Calculated properties

At the HSE06 hybrid DFT level, Dy4Te3S4 (C2/m) (remark: 4f levels left out) shows a calculated direct band gap of 2.14 eV.
According to HSE06 hybrid DFT, Sr2IrH5 (P4/nmm) has a calculated direct band gap of 1.26 eV.
At the HSE06 hybrid DFT level, Pt4Se3Br2 (I-4m2) shows a calculated direct band gap of 1.57 eV.
According to HSE06 hybrid DFT, K2Pb2BiSb (P3m1) has a calculated direct band gap of 0.69 eV.